Simulation summary

With r²SCAN, we obtain for triclinic Al7Ni in No. 2 a density of states within about 0.4 eV of the Fermi level of 0.388 states/eV per atom.

Calculations on the neutral N self-interstitial in AlN (supercell size: 36 atoms) with GGA-PBE yield a largest shift of a host atom of 0.624 Å.

With GGA-PBE, we obtain for the (100) surface of TiWO5 in Pmn21 (7.6 Å film) an electron affinity of 4.70 eV.

With r2SCAN+D3(BJ), we obtain for a freestanding sheet of monoclinic ordered Hf0.5Ti0.5S2 in No. 10 (2 ML) a hole mass (harmonic mean over directions) of 0.225 m_e.